{"formula": "RhSi", "sg": "Pnma", "case": "Ag on Rh's site", "xc": "r2SCAN", "remark": "not checked against measurements", "solution energy of Ag relative to bulk Ag and bulk Rh [eV]": 2.36}
{"formula": "the reactant complex of the gas-phase abstraction IrH(CO)4 + NH2 → Ir(CO)4 + NH3", "case": "doublet", "xc": "ωB97M-V//ωB97X-D3(BJ)", "remark": "not checked against measurements; strong spin-orbit coupling is left out", "enthalpy change from the free reactants at 298 K [kJ/mol]": -7.7}
{"formula": "gaseous AlHFCl", "case": "name: chlorofluorohydridoaluminium", "xc": "G0W0@ωB97X-D3(BJ)//ωB97X-D3(BJ)", "remark": "not checked against measurements", "BE of occupied level 2 (levels counted from the highest, degeneracies grouped) [eV]": 12.7, "BE of occupied level 3 (levels counted from the highest, degeneracies grouped) [eV]": 13.0, "BE of occupied level 4 (levels counted from the highest, degeneracies grouped) [eV]": 14.8, "BE of occupied level 5 (levels counted from the highest, degeneracies grouped) [eV]": 15.5, "BE of occupied level 6 (levels counted from the highest, degeneracies grouped) [eV]": 17.1, "BE of occupied level 7 (levels counted from the highest, degeneracies grouped) [eV]": 25.4}
{"formula": "beta-Ga2O3", "case": "vacancy–tin complex (VGa–SnGa), charge 0, spin 1, on the Ga site with 4 O at a mean 1.84 Å and the Ga site with 4 O at a mean 1.84 Å, about C2h symmetry, nucleus: Ga with 4 O at 1.83 to 1.88 Å, 3.27 Å from the atom with the most spin, mean of 4 alike", "xc": "HSE06", "remark": "the isotropic part lacks core polarization", "A_iso(⁶⁹Ga) [MHz]": -1.45, "dipolar hyperfine coupling T(⁶⁹Ga) (A∥ = A_iso + 2T) [MHz]": 0.20}
{"formula": "amorphous In-Ga-Zn oxide (In:Ga:Zn = 1:2:1)", "case": "O atom (bonded to 2 Ga and 2 Zn; 2.84 Å from the defect) at an O vacancy holding one H (charge +1; as H on metal; the missing O was bonded to 1 In and 2 Ga; nearest metals Ga at 1.9 Å, In at 2.1 Å, Ga at 2.4 Å, Zn at 2.8 Å and In at 3.6 Å)", "xc": "r2SCAN", "remark": "not checked against measurements; a learned potential made the glass; without the cell's charged background, about 0.2 eV higher per unit of positive charge; with the core hole its sign may differ", "initial-state O 1s core-level shift (CLS) from the mean O binding energy in the defect-free film [eV]": 0.09, "initial-state contribution to the O 1s binding energy shift, referenced to the same atom with no defect present [eV]": 0.14}
{"formula": "diamond cubic Si", "sg": "Fd-3m", "case": "beryllium interstitial (Be_{i}), charge +1, spin 1/2, about D3d symmetry, nucleus: Si with 4 Si at 2.35 to 2.36 Å, 3.56 Å from the atom with the most spin, mean of 6 alike", "xc": "r²SCAN on HSE06 geometries", "remark": "the isotropic part lacks core polarization", "Fermi-contact hyperfine coupling a for silicon-29 [MHz]": -28.5, "anisotropic part b of the silicon-29 hyperfine interaction (where A∥ = a + 2b) [MHz]": -1.73}
{"formula": "bare Mo(110)", "case": "band of the C-H stretch of CH3 bonded to two Mo and Pt (the highest in wavenumber of 3 such; one mode per cell) at the reacting site after the step Pt(MeCp)Me3 → Pt(MeCp)Me2* + Me*, 1.1 nm² cell", "xc": "PBEsol", "remark": "other bonds also changed, which the equation doesn't show; the product may have lower forms", "mean length of the bonds involved in the stretch [Å]": 1.107}
{"formula": "monoclinic HfO2", "sg": "P2_1/c", "case": "vacancy–calcium complex (VO–CaHf), 3-fold Hf-coordinated O site, mean distance 2.08 Å, total magnetic moment 1 μB for q = +1 and 0 μB for q = 0", "xc": "HISS", "remark": "one charge is never the lowest (negative U); the host also self-traps holes; such values missed their lab check", "vertical excitation energy from the VBM to the defect level, initial charge state +1 [eV]": 2.64}
{"formula": "unpassivated Ge(111)-2×2 surface with germanium adatoms", "case": "reaction Ge2H6(g) → Ge2H5* + H* (dissociative adsorption; Ge2H5 goes to the Ge adatom and H to the Ge rest atom) at an adatom and the nearest rest atom (bare Ge and bare Ge), in-plane supercell area 1.66 nm²", "xc": "HSE06-D3(BJ)//r²SCAN+rVV10", "remark": "not checked against measurements", "binding energy before reaction (negative if bound) [eV]": -0.56, "energy of the product relative to the separated reactants [eV]": -1.40}
{"formula": "Ru", "sg": "P6_3/mmc", "case": "pair of substitutional silicon atoms on the Ru sublattice, 4.33 Å pair in a 96-site cell, parent sites 4.27 Å apart, 3 host atoms common to both first shells", "xc": "PBEsol on rescaled r²SCAN geometries", "remark": "the same calculation in r2SCAN missed its lab check on indium's pairs in Cu and Ag; the interaction reaches far, so further shells and periodic images may matter", "Eb (positive if bound) [eV]": -0.320}
{"formula": "rhombohedral MoS2", "case": "iodine atom occupying a sulfur lattice site (IS), at the 3a Wyckoff position with 3 Mo nearest neighbours, average distance 2.40 Å", "xc": "r²SCAN+rVV10 with HSE06 band edges", "remark": "this method missed its lab check", "trap level Et − Ev (+1/0) [eV]": 1.02, "trap depth Ec − Et (+1/0) [eV]": 0.41}
{"formula": "4H-SiC(0001) fully terminated by H on the top-layer Si atoms, one per atom", "case": "reaction Si-H* + InMe3 → Si-InMe2* + CH4 (ligand exchange on a hydrogen-ended surface), A_cell = 0.98 nm²", "xc": "HSE06-D3(BJ)//r²SCAN+rVV10", "remark": "on the hexagonally stacked one of this polytype's two terraces", "computed thin-slab band gap including surface states before the reaction [eV]": 3.44, "vacuum-aligned highest occupied eigenvalue of the initial slab [eV]": -6.51, "lowest unoccupied energy level of the starting slab with respect to vacuum [eV]": -3.07, "computed energy gap of the thin slab including surface states at the reaction's saddle point [eV]": 2.79, "computed HOMO–LUMO gap of the thin slab after reaction (including surface states, any gaseous by-product removed) [eV]": 3.36, "post-reaction HOMO level of the slab relative to E_vac (any gaseous by-product removed) [eV]": -6.34}